First-principles data

## Σ7(123) grain boundary of Mo with one C atom added in cavity no. 3
r2SCAN (VASP, on a learned potential's structure, mesh ang: 32) results
segregation energy per point defect: -1.54 eV
grain boundary energy per unit area: 0.744 J/m^2

## oxygen adlayer on Mg(0001)
PET-MAD (a learned potential) results
oxygen adsorption energy (θ = 1/4 ML): -5.59 eV
differential O chemisorption energy (1/4 → 1/2 ML): -5.83 eV
differential adsorption energy of oxygen on going from 1/2 to 1 monolayer: -5.87 eV
frequency of the oxygen vibration normal to the surface at 1/4 ML coverage: 268 cm^-1